Simulation summary

ZrSiO4(100) (I4_1/amd) with a CuInSe2(101) (I-42d) overlayer was studied in r2SCAN+rVV10, where its work of separation (WoS) equals 0.367 J/m², its minimum distance across the interface d_min equals 2.24 angstrom and its interfacial dipole shift equals 0.248 eV.

Fm-3m GeTe(100) on Pnma BaCu2Se2(100), fit 2 was studied in r2SCAN+rVV10, where its work of separation (WoS) equals 0.710 J/m², its minimum distance across the interface d_min equals 2.54 angstrom and its interfacial dipole shift equals -0.382 eV.

Within r2SCAN+rVV10, R-3m NaTlO2(10-14) on F-43m GaAs(110) is found to have a work of separation (WoS) of 0.717 J/m², a minimum distance across the interface d_min of 1.80 angstrom and an interfacial dipole shift of -1.34 eV.

ZnSnF6(01-12) (R-3) with a Bi(01-12) (R-3m) overlayer was studied in r2SCAN+rVV10 (remark: this method failed a lab check: work of separation), where its work of separation (WoS) equals 0.292 J/m².

PbF2(110) (Fm-3m) with a ZnGa2O4(110) (Fd-3m) overlayer was studied in r2SCAN+rVV10, where its work of separation (WoS) equals 1.03 J/m², its minimum distance across the interface d_min equals 1.92 angstrom and its interfacial dipole shift equals 1.26 eV.

Within r2SCAN+rVV10, C2/m MgV2O6(001) on R-3m BaGeF6(01-12) is found to have a work of separation (WoS) of 0.765 J/m², a minimum distance across the interface d_min of 1.86 angstrom and an interfacial dipole shift of -0.124 eV.

Within r2SCAN+rVV10, Cu3Sn(100) (Pmmn) with a MnIr(101) (P4/mmm) overlayer is found to have a work of separation (WoS) of 3.62 J/m², a minimum distance across the interface d_min of 2.64 angstrom and a Φ(film) − Φ(substrate) of 0.134 eV.

Cu(111) (Fm-3m) with a Ti5Al2C3(0001) (R-3m) overlayer was studied in r2SCAN+rVV10, where its work of separation (WoS) equals 4.18 J/m², its minimum distance across the interface d_min equals 2.45 angstrom and its Φ(film) − Φ(substrate) equals -0.0884 eV.

Zn2PN3(100) (Cmc2_1) with a BaSb2O6(10-11) (P-31m) overlayer was studied in r2SCAN+rVV10, where its work of separation (WoS) equals 1.53 J/m², its minimum distance across the interface d_min equals 1.95 angstrom and its interfacial dipole shift equals 0.191 eV.

GeSb2Te4(0001) (R-3m) with a Mo(110) (Im-3m) overlayer was studied in r2SCAN+rVV10 (remark: this method failed a lab check: work of separation), where its work of separation (WoS) equals 1.88 J/m².

Within r2SCAN+rVV10, SnS2(0001) (P-3m1) with a RbCl(100) (Fm-3m) overlayer is found to have a work of separation (WoS) of 0.214 J/m², a minimum distance across the interface d_min of 3.55 angstrom and an interfacial dipole shift of -0.159 eV.

Ba2CaWO6(101) (I4/m) with a Nb2C(100) (Pnma) overlayer was studied in r2SCAN+rVV10 (remark: this method failed a lab check: work of separation), where its work of separation (WoS) equals 2.15 J/m².

AlWO4(20-1) (C2/m) with a TiSi2(001) (Cmcm) overlayer was studied in r2SCAN+rVV10 (remark: this method failed a lab check: work of separation), where its work of separation (WoS) equals 1.33 J/m².

RuAl(110) bonded to C-terminated WC(0001) was studied in r2SCAN+rVV10, where its interfacial cleavage energy equals 5.82 J/m², its adhesion work (no more than twice the surface energy of the metal) equals 5.40 J/m², its θ_c equals 0 deg and its vertical distance across the interface equals 1.52 angstrom.

Within r2SCAN+rVV10, P4/mmm FePt(001) on P4/nmm Bi2OS2(001) (remark: this method failed a lab check: work of separation) is found to have a work of separation (WoS) of 2.48 J/m².

AlInAs2(001) (P-4m2) [zincblende (100)] with a PdSe2(001) (Pbca) overlayer was studied in r2SCAN+rVV10, where its work of separation (WoS) equals 0.630 J/m², its minimum distance across the interface d_min equals 2.80 angstrom and its interfacial dipole shift equals 0.00116 eV.